First-principles data

bare W(110) surface, reaction [C5H7O2]* + WF6 → F* + [C5H7O2]WF5* at a full inhibitor layer of acetylacetone (enol) (bound by Hacac → C5H7O2* + ½ H2; 2.7 per nm²), cell footprint 1.48 nm² / optB88-vdW//r²SCAN+rVV10 (remark: not checked against measurements) / transition-state energy (relative to the separated reactants): 0.76 eV / reaction energy (from the separated reactants to the adsorbed products): -0.19 eV
bare Ru(0001) surface, reaction Ru(EtCp)2 → C14H17Ru* + H* (by C-H scission; Ru(EtCp)2 = bis(ethylcyclopentadienyl)ruthenium) at a full inhibitor layer of butylsilane (bound by SiH3(nBu) → SiC4H10* + H2; 6.3 per nm²), cell footprint 1.57 nm² / optB88-vdW//r²SCAN+rVV10 (remark: not checked against measurements; a surface atom is drawn up, over an unknown barrier; from a constrained structure, not a true saddle; the reference layer relaxed to a lower form) / transition-state energy (relative to the separated reactants): 6.04 eV / activation barrier (from the adsorbed state): 6.94 eV / shift of the transition-state energy by the inhibitor (inhibited less uninhibited surface, each at its best site): 7.71 eV
amorphous HfO2 with 6.7 OH/nm², reaction O-H* + HfCl4 → O-HfCl3* + HCl at a full inhibitor layer of imidazole (bound by imidazole + OH* → C3H3N2* + H2O; 3.3 per nm²), cell footprint 1.19 nm² / rev-vdW-DF2//r²SCAN+rVV10 (remark: not checked against measurements; an unconfirmed saddle; one patch of a glass that a learned potential made) / transition-state energy (relative to the separated reactants): -0.64 eV / activation barrier (from the adsorbed state): 1.28 eV / shift of the transition-state energy by the inhibitor (inhibited less uninhibited surface, each at its best site): 0.68 eV
bare Cu(111) surface, reaction HfCl4 → HfCl3* + Cl* at a full inhibitor layer of phenylphosphonic acid (bound by PhPO3H2 → PC6H6O3* + ½ H2; 4.7 per nm²), cell footprint 1.48 nm² / optB88-vdW//r²SCAN+rVV10 (remark: not checked against measurements; the inhibitors move aside, over an unknown barrier; the top may be a constrained point on the way into the layer) / transition-state energy (relative to the separated reactants): 3.06 eV / shift of the transition-state energy by the inhibitor (inhibited less uninhibited surface, each at its best site): 3.77 eV
amorphous SiO2 with 4.1 OH/nm², reaction Ru(tmm)(CO)3 → Ru(tmm)(CO)2* + CO (Ru(tmm)(CO)3 = tricarbonyl(trimethylenemethane)ruthenium) at a full inhibitor layer of phenylphosphonic acid (bound by PhPO3H2 + OH* → PC6H6O3* + H2O; 3.4 per nm²), less one molecule per cell,, cell footprint 1.45 nm² / r²SCAN+rVV10 (remark: not checked against measurements; a higher saddle may lie on the way; from a constrained structure, not a true saddle; one patch of a glass that a learned potential made; the constraint may raise the top; the slab has a lower form) / transition-state energy (relative to the separated reactants): 2.43 eV / activation barrier (from the adsorbed state): 3.24 eV / shift of the transition-state energy by the inhibitor (inhibited less uninhibited surface, each at its best site): 1.40 eV
clean TiN(100) surface, reaction Mo(CO)6 → Mo(CO)5* + CO* at a full inhibitor layer of 1,3-dimethylimidazol-2-ylidene (bound by IMe → C5H7N2* + ½ H2; 3.4 per nm²), less one molecule per cell,, cell footprint 1.78 nm² / rev-vdW-DF2//r²SCAN+rVV10 (remark: not checked against measurements; from a constrained structure, not a true saddle) / transition-state energy (relative to the separated reactants): 0.15 eV / activation barrier (from the adsorbed state): 0.89 eV / shift of the transition-state energy by the inhibitor (inhibited less uninhibited surface, each at its best site): 0.72 eV